Calculated properties

Formula, Case, Functional, Ti-O bond length (min) [Å], Largest bonded Ti–O distance [Å], Ti–O bond length to the adsorbate [Å]
"TiO2(101) (anatase, clean surface)", "surface Ti atom (bonded to 5 O, and to O of the adsorbate; 0.7 Å below the adsorbate-free surface's top heavy atom) beside intact adsorbed EtCOOH, 0.86 nm⁻² coverage", r2SCAN+rVV10, 1.82, 2.09, 2.09